[MACE-MPA-0 (machine-learned potential)] hexagonal RuMoCN in P-6m2, hexagonal, at p = 2 GPa: cell volume per atom = 9.9 A^3/atom
[GGA-PBEsol] cubic Cs2NaAlCl6 in Fm-3m, cubic, -2% biaxial strain parallel to (001): cell volume per atom = 25.9 A^3/atom